{"compound": "Cs2SeCl6", "space_group": "Fm-3m", "system": "(110) surface, 14.5 Å film", "method": "DFT-PBEsol", "γ_surf [J/m2]": 0.1}
{"compound": "Hg₃SeTe₂ (010) surface", "space_group": "#44", "system": "6.8 Å thick layer", "method": "vdW-DF2", "remark": "doubtful: it includes the strain energy of another functional's geometry", "γ_surf [J/m2]": 0.2}
{"compound": "Sc5Rh6Ga", "space_group": "Immm", "system": "(001) surface, 20.0 Å film", "method": "DFT-r2SCAN", "γ_surf [J/m2]": 1.9}
{"compound": "AlIn₈ (100) surface", "space_group": "#139", "system": "15.2 Å thick layer", "method": "PET-MAD-S 1.6 (machine-learned potential)", "γ_surf [J/m2]": 0.4}
{"compound": "In₅PtY₃ (10-10) surface", "space_group": "#189", "system": "12.8 Å thick layer", "method": "DFT (LDA)", "remark": "doubtful: it includes the strain energy of another functional's geometry", "γ_surf [J/m2]": 1.3}
{"compound": "Rb2TeSe2", "space_group": "Cmc21", "system": "(110) surface, 12.7 Å film", "method": "DFT (LDA)", "remark": "doubtful: it includes the strain energy of another functional's geometry", "γ_surf [J/m2]": 0.3}
{"compound": "AuBiPdSn (11-20) surface", "space_group": "#156", "system": "6.4 Å thick layer", "method": "DFT-PBEsol", "γ_surf [J/m2]": 0.8}
{"compound": "Ag₈Cr (001) surface", "space_group": "#139", "system": "4.1 Å thick layer", "method": "DFT-r2SCAN", "γ_surf [J/m2]": 1.1}
{"compound": "MoN₂Zr (010) surface", "space_group": "#62", "system": "6.1 Å thick layer", "method": "DFT-r2SCAN", "γ_surf [J/m2]": 2.4}
{"compound": "Co₂Ge₄La₃ (010) surface", "space_group": "#12", "system": "6.2 Å thick layer", "method": "DFT-HSE06", "remark": "doubtful: it includes the strain energy of another functional's geometry", "γ_surf [J/m2]": 1.3}
{"compound": "ordered Ba₀.₈Ca₀.₂Te (11-20) surface", "space_group": "#166", "system": "7.2 Å thick layer", "method": "DFT-r2SCAN", "γ_surf [J/m2]": 0.6}
{"compound": "Sr5AgO6", "space_group": "C2/m", "system": "(010) surface, 15.8 Å film", "method": "HSEsol", "remark": "doubtful: it includes the strain energy of another functional's geometry", "γ_surf [J/m2]": 1.0}
{"compound": "CoHfPt₂ (100) surface", "space_group": "#139", "system": "5.8 Å thick layer", "method": "DFT-r2SCAN", "remark": "doubtful: it includes the strain energy of another functional's geometry", "γ_surf [J/m2]": 2.5}
{"compound": "MgS2", "space_group": "Pa-3", "system": "(001) surface, 6.1 Å film", "method": "PET-MAD-S 1.6 (machine-learned potential)", "γ_surf [J/m2]": 0.4}
{"compound": "MnW₄ (100) surface", "space_group": "#87", "system": "10.3 Å thick layer", "method": "DFT-HSE06", "remark": "doubtful: it includes the strain energy of another functional's geometry", "γ_surf [J/m2]": 3.2}
{"compound": "ordered FeGe₀.₅Si₀.₅ (110) surface", "space_group": "#123", "system": "3.9 Å thick layer", "method": "DFT-HSE06", "remark": "doubtful: it includes the strain energy of another functional's geometry", "γ_surf [J/m2]": 0.3}
{"compound": "Ag2Cu3F8", "space_group": "C2/m", "system": "(110) surface, 15.3 Å film", "method": "optPBE-vdW", "remark": "doubtful: it includes the strain energy of another functional's geometry", "γ_surf [J/m2]": 0.3}
{"compound": "F₂O₃Sr₄ (001) surface", "space_group": "#12", "system": "15.3 Å thick layer", "method": "DFT-r2SCAN", "γ_surf [J/m2]": 0.4}
{"compound": "AgAl (110) surface", "space_group": "#123", "system": "10.1 Å thick layer", "method": "EAM (force field)", "γ_surf [J/m2]": 1.0}
{"compound": "SrCuGaSi2", "space_group": "I-4m2", "system": "(100) surface, 8.5 Å film", "method": "MACE-MPA-0 (machine-learned potential)", "γ_surf [J/m2]": 0.8}
{"compound": "RhSrZn (100) surface", "space_group": "#129", "system": "4.5 Å thick layer", "method": "DFT-PBEsol", "γ_surf [J/m2]": 0.9}
{"compound": "La₂O₆ScY (010) surface", "space_group": "#14", "system": "5.9 Å thick layer", "method": "DFT-PBEsol", "γ_surf [J/m2]": 1.1}
{"compound": "ordered Cs₀.₆Rb₀.₄I (100) surface", "space_group": "#12", "system": "15.3 Å thick layer", "method": "HISS", "remark": "doubtful: it includes the strain energy of another functional's geometry", "γ_surf [J/m2]": 0.2}
{"compound": "Ni₃Pt (10-10) surface", "space_group": "#166", "system": "4.5 Å thick layer", "method": "PET-OMat-S (machine-learned potential)", "γ_surf [J/m2]": 2.0}
{"compound": "Pb3S2Se", "space_group": "Immm", "system": "(010) surface, 12.0 Å film", "method": "HISS", "remark": "doubtful: it includes the strain energy of another functional's geometry", "γ_surf [J/m2]": 0.1}
{"compound": "FePt₂ (001) surface", "space_group": "#139", "system": "5.7 Å thick layer", "method": "LDA+SOC", "remark": "doubtful: it includes the strain energy of another functional's geometry", "γ_surf [J/m2]": 2.1}
{"compound": "AuIn₂SbSn₂ (11-20) surface", "space_group": "#166", "system": "10.8 Å thick layer", "method": "HSEsol", "remark": "doubtful: it includes the strain energy of another functional's geometry", "γ_surf [J/m2]": 0.4}
{"compound": "AsFeMn (110) surface", "space_group": "#216", "system": "7.7 Å thick layer", "method": "DFT-r2SCAN", "remark": "doubtful", "γ_surf [J/m2]": 1.3}
{"compound": "BiGaO₃ (001) surface", "space_group": "#14", "system": "15.1 Å thick layer", "method": "DFT-r2SCAN", "γ_surf [J/m2]": 0.5}
{"compound": "Mg8LaSb6", "space_group": "R-3", "system": "(10-11) surface, 13.3 Å film", "method": "r2SCAN+SOC", "remark": "doubtful: it includes the strain energy of another functional's geometry", "γ_surf [J/m2]": 0.6}
{"compound": "AgIn₂SnSr (100) surface", "space_group": "#107", "system": "6.9 Å thick layer", "method": "BEEF-vdW", "remark": "doubtful: it includes the strain energy of another functional's geometry", "γ_surf [J/m2]": 0.5}
{"compound": "Cd3S2Te", "space_group": "P63mc", "system": "(10-10) surface, 11.1 Å film", "method": "DFT-HSE06", "γ_surf [J/m2]": 0.2}